{"formula": "rhombohedral KAg₃ZrSe₃S", "sg": "R3m", "xc": "MACE-MPA-0+D3(BJ) (machine-learned potential)", "highest zone-centre vibration of the computed cell [cm⁻¹]": 390.3, "energy of mixing from KAg3ZrSe4 and KAg3ZrS4 in the P-43m structure [meV/atom]": -15.46}
{"formula": "Sr2Si3", "sg": "Cmcm", "xc": "LAK", "density of states within about 0.4 eV of the Fermi level [states/eV per atom]": 0.422}